formula  system  theory  remark  result
freestanding (-101)-oriented monoclinic HfO2 (P21/c) thin film with a thickness of 8 cation layers  35 Å² surface cell, 5 H2O added to each of the top and bottom faces  LDA on r2SCAN+rVV10 geometries  not checked against measurements  formation energy relative to monoclinic P21/c bulk and gas-phase H2O at 0 K -431.8 meV per cation
a free-standing (001) film of 6 cation layers cut from antipolar orthorhombic (Pbca) ZrO2  indexed on a 10.1 × 5.3 × 5.1 Å cell, with 5 H2O taken up on each face per 53 Å² cell  r2SCAN+rVV10  not checked against measurements  formation energy relative to monoclinic P21/c bulk and gas-phase H2O at 0 K -82.8 meV per cation; parent-crystal ΔE vs. bulk monoclinic (P21/c) 21.0 meV per cation